Simulation summary

crystal, system, theory, remark, net Ir growth per cycle at 400 °C [atoms/nm²]
"AB-type thermal ALD process for Ir on Ir(211) (A = Ir(cod)Cp, B = N2H4)", "doses: 10 Pa for 2 s then 100 Pa for 10 s, with 5 s purges, cod: 1,5-cyclooctadiene", a mean-field microkinetic model on r2SCAN+rVV10//rev-vdW-DF2 (worse than guessing on published processes), "this model missed its lab check; every site acts as a step edge in the model; the model has no sink for the precursor's carbon, so any that stays limits growth; self-limited growth", 1.3